Calculated properties

At the DFT-r2SCAN level, CuRbCl2F (I4/mcm, #140) shows a formation energy from the elements of -1.69 eV/atom.

At the DFT-r2SCAN level, HfTiMoN (P4/nmm) shows a cell volume per atom of 14.0 Å³ per atom.